orthorhombic cesium cobalt tungsten chloride (CsCoWCl6) (space group Pmma) by r2SCAN+U+rVV10 -> formation energy -1.31 eV/atom
BeTe (space group F-43m) by r2SCAN -> formation energy -0.47 eV/atom
monoclinic lithium nickel tin oxide (Li2NiSnO4) (space group P2/m) by r2SCAN+U -> formation energy -1.89 eV/atom
monoclinic uranium beryllium silicide (UBe2Si2) (space group C2/m) by r2SCAN -> formation energy -0.12 eV/atom
tetragonal calcium copper arsenide (CaCuAs2) (space group P4/nmm) by r2SCAN -> formation energy -0.66 eV/atom
monoclinic Rb4PtC16Cl6 (space group Cm) by r2SCAN+rVV10 -> formation energy -0.73 eV/atom
orthorhombic intermetallic ZrBe2 (space group Imma) by r2SCAN -> formation energy -0.16 eV/atom
rhombohedral Ba3Cd2O3S2 (space group R3m) by r2SCAN+rVV10 -> formation energy -2.08 eV/atom
orthorhombic calcium chromium arsenide (CaCrAs) (space group Pnma) by r2SCAN -> formation energy -0.82 eV/atom
BaNi2TeO6 (space group P312) by r2SCAN+U -> formation energy -1.75 eV/atom
orthorhombic manganese trichloride (space group Fddd) by r2SCAN -> formation energy -1.35 eV/atom
orthorhombic lanthanum beryllium zirconium nitride (LaBeZrN3) (space group Cmcm) by PBE -> formation energy -1.37 eV/atom
rhombohedral Cr3GeO6 (space group R-3) by r2SCAN+U -> formation energy -2.19 eV/atom
cubic silver molybdenum oxide (Ag4MoO4) (space group F-43m) by r2SCAN -> formation energy -0.94 eV/atom
monoclinic VSCl3 (space group P2/c) by r2SCAN+U+rVV10 -> formation energy -1.02 eV/atom
monoclinic intermetallic La2Cd9Bi8 (space group Pm) by r2SCAN -> formation energy -0.23 eV/atom